Simulation summary

IrRh2CoAl4 (R-3m), (11-20) surface, 6.2 Å film; r2SCAN+rVV10 (remark: doubtful: it includes the strain energy of another functional's geometry); surface energy: 2.31 J/m2
Nb6Ru7 (R-3m), (10-11) surface, 13.1 Å film; LDA; E_vac − E_F: 4.06 eV
tetragonal CdGeN2(110) slab (No. 122), t_film = 3.5 Å; HSE06; calculated band-gap energy: 2.28 eV
orthorhombic TiVO4 (No. 30), neutral vacancy on the vanadium sublattice (v(V)), 24-atom supercell, elemental reference states; HSE06 (remark: doubtful: it includes the strain energy of another functional's geometry); formation energy: 9.44 eV